Computed values

Crystal & Space group & Theory & Result \\
\hline
Y2WCrSi2C & No. 8 & DFT-r2SCAN & Cr-site μ$_{spin}$ magnitude (incl. SOC) 0.98 Bohr magnetons; total spin moment M$_{spin}$ with spin–orbit coupling (SOC) 0.72 μB per formula unit \\
UNH & R-3m & DFT-r2SCAN & U-site μ$_{spin}$ magnitude (incl. SOC) 1.42 Bohr magnetons; total spin moment M$_{spin}$ with spin–orbit coupling (SOC) 1.87 μB per formula unit \\
tetragonal F$_8$Hg$_2$Pu & I$\bar{4}$ & r2SCAN+U & Pu-site μ$_{spin}$ magnitude (incl. SOC) 3.35 Bohr magnetons; total spin moment M$_{spin}$ with spin–orbit coupling (SOC) 3.84 μB per formula unit \\
orthorhombic Mg$_{14}$NbSb & Amm2 & DFT-r2SCAN & Nb-site μ$_{spin}$ magnitude (incl. SOC) 1.57 Bohr magnetons \\